Within TASK, Sr2PbS3 (Immm) is found to have a reciprocal of the direction-averaged inverse hole effective mass of 0.507 m₀.
Co4ZnSi3 (R3) (-2.4% biaxial strain in the (0001) plane, other dimensions held) was studied in PBEsol, where its net magnetization equals 0.13 Bohr magnetons per atom.
Within PBEsol, ZrSn3S7Se (R3m, no. 160) is found to have an effective mass of electrons of 0.43 m₀.
Bi2RuFeO6 (P4/mmm, no. 123) was studied in r²SCAN, where its net magnetization equals 0.62 Bohr magnetons per atom.
La4Ni8AgPtSb6 (I-42m, no. 121) was studied in SevenNet-0 (machine-learned potential), where its lowest ω_opt(Γ) (< 0 if imaginary) equals -31.71 cm-1.
FeCo2Ir2ZnGa2 (P-4m2, no. 115) was studied in r²SCAN, where its calculated E_gap equals 0.00 eV.
cadmium aluminate (P-42m, no. 111) was studied in DD-r2SCANH, where its calculated lowest direct band-gap energy E_dir equals 5.696 eV.
Within BEEF-vdW, Ba2CoLiN (P4/mmm) is found to have a DOS within ~0.2 eV of EF of 0.604 states/eV per atom, a modulus of rigidity (Hill average) of 24.05 GPa, an E_VRH of 60.98 GPa, an elastic tensor component C11 of 79.51 GPa, an elastic tensor component C12 of 11.95 GPa and an elastic tensor component C13 of 14.04 GPa.
Within PBEsol, Rb2Li2ZrS4 (C222, no. 21) (C222 order with 50% unlike pairs) is found to have a V/N of 25.0 Å³ per atom.
Si6H12N3OP (R3m, no. 160) was studied in r2SCAN+D3(BJ), where its formation energy equals -0.33 eV per atom.
Li7Cu (Cmmm, no. 65) (on the lattice of Ag7Cu) was studied in r²SCAN, where its Debye temperature ΘD from the average sound velocity equals 274.9 K.
MnGa2 (P4/mmm, no. 123) was studied in optPBE-vdW, where its B0 equals 93 GPa.